the reactant complex of the gas-phase ligand exchange TaH3Cp2 + Al(CH3)3 → TaH2(CH3)Cp2 + AlH(CH3)2 (singlet state) was studied in ωB97X-D3(BJ), where its scissile Ta–H bond distance equals 1.78 Å, its MBO of the Ta–H bond that breaks in the reaction equals 0.68, its scissile Al–C bond distance equals 1.98 Å, its MBO of the Al–C bond that breaks in the reaction equals 1.03, its Ta-C bond distance (bond that forms during the reaction) equals 4.02 Å and its Ta-C Mayer bond order (bond formed by the reaction) equals 0.00.